DFT results

| formula | space group | case | theory | remark | result |
|---|---|---|---|---|---|
| CoFe | - | (11-20) surface slab, ~9 Å thick, outermost Fe replaced by Ti | PBE | doubtful: the cells may differ in a second way, such as a distortion that only some of them made, so their differences needn't come from the stated change | net moment 1.47 μB/atom |
| Pd3Ni5 | Pm | - | PBEsol | - | density of states within about 0.4 eV of the Fermi level 1.615 states/eV per atom; spin polarisation near the Fermi level -64.29 %; largest spin moment on one atom 0.791 μB |
| AgTiGe | - | (10-10) film, about 12 Å thick (on the ordered crystal's own axes), with Zn for the outermost Ag | r2SCAN | - | computed band gap 0.00 eV |
| beryllium fluoride (BeF2) | P6_222 | (10-11) surface, d_slab = 6.6 Å | HSE06 | - | ionization energy 11.05 eV |